Computed values

Compound & Symmetry & System & Method & Result \\
\hline
Ga3AlN3P & #156 & Ga-site Cd (site 3 of 3), on 1 of 12 sublattice sites & DFT-LDA & electronic DOS in a window of about ±0.4 eV centered on the Fermi energy 0.067 states/eV per atom \\
TaNbC2 & P4/mmm & - & DFT (PBEsol) & electronic DOS in a window of about ±0.2 eV centered on the Fermi energy 0.331 states/eV per atom; avg. Fermi velocity vF 8.674 10⁵ m/s \\
Cu3Se2 (copper selenide) & #35 & Se-site P (8-fold site), on 1 of 12 sublattice sites & DFT (PBEsol) & electronic DOS in a window of about ±0.4 eV centered on the Fermi energy 0.474 states/eV per atom \\
Mn2P2S3Te3 & #8 & sheet, 2L & rev-vdW-DF2 & electronic DOS in a window of about ±0.2 eV centered on the Fermi energy 0.362 states/eV per atom; spin polarization around the Fermi energy 45.78 %; maximum atom-resolved spin moment 3.942 μB \\